[r2SCAN] ZrSn(BO₃)₂ in R3̄, no. 148: volume = 12.2 Å³ per atom